| formula | system | functional | remark | result |
|---|---|---|---|---|
| interstitial H in the subsurface region of the Mo/Si-terminated tetragonal MoSi₂(110) surface | 1.9 H atoms/nm², most stable site 2.15 to 4.3 Å deep | RPBE on rescaled rev-vdW-DF2 geometries | the same calculation in rev-vdW-DF2 missed its lab check on pure metals | dissociative absorption energy of gaseous H₂ per H atom (negative for exothermic uptake) 1.11 eV; energy relative to the H adatom 1.24 eV |
| P absorbed interstitially below the ferromagnetic Ni(100) surface | 1.8 P atoms/nm², most stable site 2.15 to 4.3 Å deep | r2SCAN+rVV10 on rescaled rev-vdW-DF2 geometries | the same calculation in rev-vdW-DF2 missed its lab check on pure metals | absorption energy of P relative to PH₃(g) − 3/2 H₂(g) (negative = exothermic) 1.49 eV; energy relative to the P adatom 3.97 eV |
| TiSi₂(131) (C54 structure) with mixed Si/Ti termination and subsurface interstitial H | axes a < b < c, 1.4 H atoms/nm², most stable site 2.15 to 4.3 Å deep | BEEF-vdW on rescaled rev-vdW-DF2 geometries | the same calculation in rev-vdW-DF2 missed its lab check on pure metals | dissociative absorption energy of gaseous H₂ per H atom (negative for exothermic uptake) 0.64 eV; energy relative to the H adatom 0.78 eV |
| B at a subsurface interstitial site of W(100) | 1.2 B atoms/nm², most stable site 2.15 to 4.3 Å deep | r2SCAN+rVV10 on rescaled rev-vdW-DF2 geometries | the same calculation in rev-vdW-DF2 missed its lab check on pure metals | absorption energy of B relative to BH₃(g) − 3/2 H₂(g) (negative = exothermic) 0.91 eV; energy relative to the B adatom 3.36 eV |